Calculated properties

Within LAK on r2SCAN geometries, an O atom (bonded to 3 In and 1 Zn; 3.77 Å from the defect) at interstitial H (charge +1; as a hydroxyl; nearest metals Ga at 2.5 Å, Zn at 2.6 Å, Ga at 2.7 Å, In at 2.7 Å and In at 2.8 Å) in amorphous In-Ga-Zn oxide (In:Ga:Zn = 1:1:2) (remark: such values missed their lab check; a learned potential made the glass; includes a lasting rearrangement of the glass) is found to have a C_Q(¹⁷O) of -2.06 MHz. a shorted capacitor of tetragonal (P4mm) BaTiO3 (001) between V(001) electrodes (17 cation planes thick, ending in BaO, bcc V strained to fit the film, started as one domain, polarity named as it started) was studied in r2SCAN+rVV10 (remark: not checked against measurements; the electrode is strained by up to 5.9%; the film split into two opposed domains, so its polarization and field are only means), where its strain normal to the interface at the film's mid-thickness, taking bulk with the same in-plane lattice as zero equals -0.9 %. the gas-phase dissociative electron attachment e⁻ + BPhCl2 → BCl2⁻ + Ph was studied in ωB97M-V//ωB97X-D3(BJ) (remark: not checked against measurements), where its 0 K thermochemical limit for the reaction equals 3.76 eV. Within DFT (r2SCAN), nickel diffusing by the vacancy mechanism in NbC (Fm-3m, no. 225) (on Nb's site, paired with a vacancy of Nb) (remark: not checked against measurements; a lower path may be missing; activation energies built on it missed their lab check) is found to have a 3D migration barrier of 3.72 eV and a highest saddle-point energy for solute jumps, relative to the most stable solute–vacancy pair of 0.67 eV. Zinc-site chromium (CrZn) in wurtzite ZnO (P63mc, no. 186) (charge +2, 2 unpaired electrons, no free-carrier scattering, 1e20 defects/cm³, averaged over directions) was studied in r2SCAN + T-matrix and Boltzmann transport (remark: this method missed its lab check on dopants that give free carriers; the defect's scattering is probably a little low; leaves out scattering by the defect's spin or reorientation), where its κ_lat at 300 K with boundary scattering (L = 20 nm) equals 9.21 W/m·K, its κ_lat at 300 K with boundary scattering (L = 100 nm) equals 17.0 W/m·K and its κ_lat at 300 K with boundary scattering (L = 1000 nm) equals 27.1 W/m·K. CH3 adsorbed on Al-terminated Al3Ta(110) precovered with 5.7 I per nm² (1.4 nm² cell) was studied in rev-vdW-DF2 (remark: this method missed its lab check on clean surfaces; the layer rearranges into a higher form than its reference, and a lower one may exist), where its binding energy to the surface (negative if bound) equals -1.65 eV and its ΔE_ads relative to the clean surface (positive = weaker adsorption) equals 0.48 eV. Within binary-encounter-Bethe (BEB) theory on G0W0 levels//ωB97X-D3(BJ), gaseous TiCp(NH2)3 (name: triamido(cyclopentadienyl)titanium) (remark: not checked against measurements) is found to have a σ_max (total electron-impact ionization) of 25.7 Å² and an electron impact energy at maximum σ_ion of 73 eV. Within DFT (r2SCAN), F on O's site next to N on O's site in hexagonal La2O3 (P-3m1) (charge 0, on the O site with 6 La at 2.73 Å and the O site with 4 La at 2.37 to 2.45 Å) is found to have a Bader charge of one La atom 3.7 Å from the defect center of 2.02 e, a ⟨q_Bader⟩ over 2 La atoms at 4.0 Å from the defect centre of 2.09 e, a ⟨q_Bader⟩ over 2 O atoms at 4.6 Å from the defect centre of -1.37 e, a Bader charge of one O atom 4.8 Å from the defect center of -1.36 e, a Bader charge of one O atom 6.1 Å from the defect center of -1.36 e and a Bader charge of one La atom 6.6 Å from the defect center of 2.09 e. An O atom (bonded to 2 Ga and 1 Zn; 3.17 Å from the defect) at interstitial H (charge -1; as H on metal; nearest metals Ga at 1.6 Å, Zn at 2.2 Å, Zn at 2.8 Å, Ga at 2.9 Å and Ga at 3.0 Å) in amorphous Ga-Zn-O with Ga:Zn = 5:1 was studied in HSE06 on r2SCAN geometries (remark: such values missed their lab check; a learned potential made the glass; usually not the lowest form at this charge), where its C_Q(¹⁷O) equals 4.92 MHz. An O atom (bonded to 1 In and 2 Ga; 2.56 Å from the defect) at an O vacancy with one H 2.9 Å away (charge -1; as H on metal; the missing O was bonded to 1 In and 2 Ga; the metals nearest to the vacant site are Ga at 1.4 Å, Ga at 1.6 Å, In at 2.2 Å, Ga at 2.8 Å and Ga at 3.5 Å) in amorphous indium gallium zinc oxide with an atomic ratio of In:Ga:Zn = 2:3:1 was studied in DFT (r2SCAN) (remark: such values missed their lab check; a learned potential made the glass; metals trap two of the electrons, and in HSE06 such forms are almost never as stable as charge +1), where its C_Q(¹⁷O) equals 4.37 MHz and its quadrupole asymmetry parameter η equals 0.16. An O atom (in AlHO; bonded to H and Al) of the adsorbed product of the step (O)2AlCl* + H2O → (O)2Al(OH)* + HCl (earlier: AlCl3 monomer binds at O-H and loses Cl as HCl, then the grafted group loses Cl as HCl to another O-H) on hydroxyl-terminated α-Al2O3(0001) at a bridging OH coverage of 15.3 nm⁻² (coverage 0.73 per nm²) was studied in r2SCAN on r2SCAN+rVV10 geometries (remark: the product may have lower forms), where its O Bader charge (ground state) equals -1.46 e, its Q_Bader of O (final state, incl. core-hole charge) equals -0.81 e and its Bader electrons gained by the adsorbate upon core-hole creation (overestimates the charge transfer) equals 0.13. Within ωB97X-D3(BJ), gaseous WCl5(py) (name: pentachloro(pyridine)tungsten) is found to have a zero-point vibrational energy (ZPVE) of 2.705 eV. Within transition-state theory on RPBE//r2SCAN+rVV10, the reaction Ga(CH3)3(g) + H* → Ga(CH3)2* + CH4(g) (exchange with a surface group; the two bonds swap partners) at a surface Sn atom next to Ge on Ge(001)-(2×1):H (2.56 nm² cell) (remark: not checked against measurements) is found to have a log10 of the number of barrier crossings per second per free site from the gas at 1 Torr, 300 °C of -9.7, a log10 of the number of barrier crossings per second per free site from the gas at 1 Torr, 400 °C of -8.2 and a log10 of the number of barrier crossings per second per free site from the gas at 1 Torr, 500 °C of -7.1. a 4-atom Sb cluster on the hydroxylated m-HfO2 (-111) surface, with terminal and bridging OH coverages of 2.3 and 2.3 nm⁻² (lowest form found, unreacted with the surface) was studied in rev-vdW-DF2 (remark: the same calculation in r2SCAN+rVV10 missed its lab check), where its −E_form per atom of the adsorbed cluster, relative to isolated adatoms (positive = stable) equals 1.64 eV, its energy required to detach a single atom from the cluster onto the bare surface as an isolated adatom equals 2.56 eV, its cluster binding energy per atom with respect to atoms in vacuum (> 0 if bound) equals 2.58 eV and its dissociation energy into adsorbed 2-atom and 2-atom clusters equals 2.00 eV. gaseous PbMe (name: methyllead) was studied in binary-encounter-Bethe (BEB) theory on G0W0 levels//ωB97X-D3(BJ) (remark: this method missed its lab check; too low, as an outer core shell is left out), where its σ_max (total electron-impact ionization) equals 8.84 Å². A C atom (bonded to H and 2 C, and to Si of the surface) of intact adsorbed Ru(EtCp)2 on bare NiSi(010), in the setting Pnma, whose b is the shortest axis (coverage 0.44 per nm²) was studied in RPBE ΔSCF on r2SCAN+rVV10 geometries (remark: its lab check passed, but had no case like this; the thin slab distorts; the surface is metastable, as it has a lower form; partly dissociated, with a bond stretched by over 18%), where its binding energy of the C 1s photoemission line (zero at the Fermi level, calibrated using one measured line) equals 284.20 eV.